{"formula": "baddeleyite-type hafnium oxide", "case": "defect pair of a substitutional carbon impurity at the oxygen site and a substitutional niobium impurity at the hafnium site (C_O–Nb_Hf), charge state +3, 3-fold coordinated O site, C1 symmetry", "xc": "DFT (r2SCAN)", "remark": "the structure may be metastable in r2SCAN", "⟨d(C–O)⟩ over 2 O neighbors of the defect C [Å]": 1.495, "net integrated spin magnetization [μ_B]": 0}